{"formula": "Th2Mn2Co15", "sg": "R-3m", "xc": "DFT-r2SCAN", "largest atomic moment [μB]": 3.48, "magnetisation [T]": 1.40, "size of the spin polarisation at Fermi level [%]": 51, "lead of parallel spins over the best other order [meV per magnetic atom]": 40}